Calculated properties

Q: What does HSE06 ΔSCF give for a Si atom (bonded to 4 Si at 2.34 to 2.41 Å; 1.7 Å into the Si from the interface) in a stack of Al2O3/Si(001) stack (remark: atoms' shifts narrowly missed their lab check; one small model of the interface; the frozen core made Si's shifts 12% too large in test molecules)?
A: The core-level Si 2p binding-energy shift (relative to the mean line inside the Si) is -0.17 eV.

Q: What does PBEsol give for tetragonal (P42/nmc) ZrO2 with Ba on 3.12% of the cation sites and compensating vacancies on 1.56% of the O sites (clamped to the polar phase's (111) plane at +2% biaxial strain, in its own lowest orientation, one quasi-random Zr31BaO63 cell) (remark: the same calculation in r2SCAN+rVV10 missed its lab check; the tetragonal cell is distorted, and is tetragonal only on average)?
A: The energy relative to the polar Pca21 film is 6.5 meV per formula unit.

Q: What does PW6B95-D3(BJ)//ωB97X-D3(BJ) give for the gas-phase reaction Si(OCH3)3(CH2CH2CH3) + SiH3NHSiH3 → Si(OCH3)2(N(SiH3)2)(CH2CH2CH3) + CH3OH (second reactant: a molecular model of an imide bridge; surface modeled: silicon nitride) (remark: not checked against measurements)?
A: The activation enthalpy at 298 K (from separated reactants, singlet path) is 121.1 kJ/mol.

Task: estimate the ωB97M-V//ωB97X-D3(BJ) result for the gas-phase dissociative electron attachment e⁻ + In(NH2)2 → In(NH2) + NH2⁻ (remark: not checked against measurements).
Answer: thermochemical threshold energy at 0 K 0.54 eV

Task: estimate the ωB97M-V/SMD//B3LYP-D4 with 12 explicit outer waters and a learned potential's vibrations result for the aqueous conversion of [LaF3(OH)(H2O)3]⁻ (capped octahedral, singlet) to [LaF3(OH)(H2O)3]⁻ (capped trigonal prismatic, singlet) (remark: not checked against measurements; unsure by about 10 kJ/mol).
Answer: standard Gibbs energy change at 25 °C 5.0 kJ/mol

Task: estimate the PBEsol result for cubic RuAl (space group Pm-3m) (in tension along [110], other stresses relaxed).
Answer: true tensile stress (at 15% tensile strain) 31.5 GPa

Q: What does rev-vdW-DF2 give for CHCHCHC* + O* → CCHCHC* + OH* on Rh(211)?
A: The C-H distance in the transition state (breaking bond) is 1.36 Å, the H-O distance in the transition state (forming bond) is 1.25 Å, the magnitude of the transition state's imaginary frequency (rigid slab) is 1442 cm-1, the net Bader charge on the adsorbate in the transition state is -1.14 e and the zero-point correction to the forward barrier is -0.14 eV.

Q: What does harmonic transition-state theory on r2SCAN+rVV10//rev-vdW-DF2 give for the reaction Ir(Me-amd)(CO)* → Ir(Me-amd)* + CO* on Si-terminated IrSi(011) (axes b < a < c) (Me-amd: N,N'-dimethylacetamidinate) (remark: the same calculation in rev-vdW-DF2 missed its lab check on barriers)?
A: The log10 of the forward rate constant in s⁻¹ (200 °C) is -2.7, the log10 of the forward rate constant in s⁻¹ (300 °C) is 0.0, the log10 of the forward rate constant in s⁻¹ (400 °C) is 1.9 and the log10 of the backward rate constant in s⁻¹ (300 °C, per site at unit coverages) is 6.3.

Q: What does r2SCAN+rVV10//rev-vdW-DF2 give for Al(CH2CHCH2)(CH3)2* on Al/Ni-terminated NiAl(110) (remark: the same calculation in rev-vdW-DF2 missed its lab check)?
A: The adsorption energy (negative if bound) is -1.61 eV and the formation energy (against Al(s), CH4(g) and H2(g)) is 3.43 eV.

Task: estimate the B3LYP-D4/C-PCM with 12 explicit outer waters result for [NbO(C3H2O4)(OH)2(H2O)]⁻ dissolved in water (octahedral, singlet, ligand bound by 2 carboxyl O; ligand, in any protonation state: malonate).
Answer: mean bond length from Nb to the ligand's carboxyl O 2.112 Å, mean bond length from Nb to oxo 1.739 Å, mean bond length from Nb to hydroxide 1.954 Å, mean bond length from Nb to water 2.425 Å, number of hydrogen bonds donated to the outer waters 4 and number of hydrogen bonds accepted from the outer waters 9

Task: estimate the HSE06 result for F on O's site next to F on O's site in monoclinic HfO2 (space group P21/c) (charge -1, spin 1/2, on the O site with 3 Hf at a mean 2.08 Å and the O site with 3 Hf at a mean 2.08 Å, about C1 symmetry, nucleus: O with 4 Hf at 2.13 to 2.19 Å, 2.18 Å from the atom with the most spin) (remark: the sign means little, as η is near 1).
Answer: quadrupole coupling eQVzz/h of ¹⁷O -1.08 MHz and field-gradient asymmetry η 0.95

Q: What does rev-vdW-DF2 give for the MoI4* + Si* -> MoI3* + SiI* step on the Si-terminated Mo3Si(110) slab (remark: this method missed its lab check; only an estimate, as no saddle converged)?
A: The activation barrier from the separately adsorbed reactants is 0.46 eV.

Task: estimate the r2SCAN result for an O atom (bonded to 3 Ga at 1.84 to 2.00 Å) in amorphous indium gallium oxide with an atomic In:Ga ratio of 1:5 (defect-free, quenched sample 2) (remark: such values missed their lab check; a learned potential made the glass; the sign means little, as η is near 1).
Answer: quadrupole coupling C_Q of ¹⁷O 3.70 MHz and field-gradient asymmetry η 0.99

Task: estimate the r2SCAN result for an O atom (bonded to 1 In and 2 Zn; 3.52 Å from the defect) at interstitial H (charge -1; as a hydroxyl; nearest metals Zn at 2.3 Å, Zn at 2.5 Å, Zn at 2.6 Å, In at 2.9 Å and Zn at 2.9 Å) in amorphous In-Ga-Zn-O (In:Ga:Zn = 1:1:2) (remark: such values missed their lab check; a learned potential made the glass; it may ionize in a larger cell; metals trap two of the electrons, and in HSE06 such forms are almost never as stable as charge +1; includes a lasting rearrangement of the glass).
Answer: quadrupole coupling C_Q of ¹⁷O 3.86 MHz and field-gradient asymmetry η 0.87

Task: estimate the LAK on r2SCAN geometries result for an O atom (bonded to 4 In; 2.46 Å from the defect) at an O vacancy holding two H (charge 0; as two H on metals; the missing O was bonded to 3 In; nearest metals In at 1.9 Å, In at 2.2 Å, In at 2.3 Å, Zn at 2.9 Å and Zn at 3.2 Å) in amorphous In-Ga-Zn-O (In:Ga:Zn = 4:2:3) (remark: such values missed their lab check; a learned potential made the glass).
Answer: quadrupole coupling C_Q of ¹⁷O 3.09 MHz

Task: estimate the PBEsol result for anatase TiO2 co-doped with 2 In substituting for Ti and 2 interstitial Li per 8 formula units (lowest arrangement found, stress-free, space group P1, the ideal anatase cell's axes a ≤ b, single domain at 0 K and fixed strain) (remark: the same calculation in r2SCAN+rVV10 missed its lab check).
Answer: permittivity between fields of ±1 MV/cm (along a) 38.5, polarization induced by 1 MV/cm (along a, in the stiffer sense) 3.28 μC/cm², energy density stored at 1 MV/cm (along a, in the stiffer sense) 1.61 J/cm³, polarization induced by 1 MV/cm (along a, in the softer sense) 3.36 μC/cm² and energy density stored at 1 MV/cm (along a, in the softer sense) 1.66 J/cm³

Task: estimate the HSE06 on r2SCAN geometries result for InP (F-43m) with O on 3.7% of the P sites (7.3×10²⁰ cm⁻³) (periodic array of neutral dopants, at the undoped r2SCAN+rVV10 lattice, no spin-orbit coupling) (remark: not checked against measurements).
Answer: computed band gap of the undoped host 1.406 eV

Q: What does rev-vdW-DF2 give for an ordered monolayer of the aminosilane C15H35NOSi (O-H* + R-SiMe2(NMe2) → O-SiMe2R* + HNMe2, R = 11-hydroxyundecyl) on α-quartz SiO2(0001) with 9.7 geminal silanols per nm² (3.25 molecules per nm², 2 per cell) (remark: this kind of calculation missed its lab check; such changes were mostly too negative)?
A: The change in work function on coating (the step in the vacuum level, with no band bending) is -0.93 eV.

Q: What does CCSD(T)//PBE0-D3(BJ) give for the gas-phase reaction SiMe3(OEt) + NH3 → SiMe3(NH2) + EtOH (remark: not checked against measurements; the barrier from the reactants' complex may be much higher)?
A: The activation enthalpy at 298 K (one step, from separated reactants) is 148.3 kJ/mol.

Task: estimate the optB88-vdW//rev-vdW-DF2 result for the reaction CH3NCCH* → CH2NCCH* + H* on Ru(10-11) (remark: the same calculation in rev-vdW-DF2 missed its lab check).
Answer: activation barrier from the adsorbed reactant 0.80 eV

Task: estimate the HSE06 + Boltzmann transport with a constant mean free path result for orthorhombic CaAuIn (space group Pnma) (r2SCAN structure, axes b < a < c) (remark: the same calculation in r2SCAN missed its lab check).
Answer: ordinary weak-field Hall coefficient at 295 K (negative if electron-like) (field along a) 1.12 ×10⁻¹⁰ m³/C, ordinary weak-field Hall coefficient at 295 K (negative if electron-like) (field along b) -5.35 ×10⁻¹⁰ m³/C, ordinary weak-field Hall coefficient at 295 K (negative if electron-like) (field along c) -3.84 ×10⁻¹⁰ m³/C and ordinary weak-field Hall coefficient at 295 K (negative if electron-like) (averaged over directions) -2.69 ×10⁻¹⁰ m³/C

Q: What does HISS give for an O vacancy with added F near the interface of Al2O3 on GaN(0001) (0.8 Å into the amorphous Al2O3 from interface 1, the Ga face, (0001), of GaN against Al2O3) (remark: one site in one model; a lower structure may be missing; not checked against measurements)?
A: The binding energy (positive if bound) relative to a free F atom (Fermi level at the VBM of GaN) is 4.08 eV and the binding energy (positive if bound) relative to a free F atom (Fermi level at mid-gap of GaN) is 6.11 eV.

Task: estimate the HSE06 result for cadmium-site sodium in hexagonal CdSe (with the pure elements as reservoirs) (remark: not checked against measurements).
Answer: formation energy with Fermi level in mid gap 0.40 eV, most stable charge with Fermi level in mid gap -1 e and formation energy with Fermi level at valence band top (charge -1) 1.20 eV

Task: estimate the HSE06 result for aluminum-site zinc complexed with interstitial hydrogen in AlN (in its lowest form at each charge) (remark: not checked against measurements).
Answer: lowest principal value of the elastic dipole (positive if it expands the crystal) (charge +1, Fermi level at the valence band top) 3.4 eV, middle principal value of the elastic dipole (positive if it expands the crystal) (charge +1, Fermi level at the valence band top) 9.4 eV and highest principal value of the elastic dipole (positive if it expands the crystal) (charge +1, Fermi level at the valence band top) 20.3 eV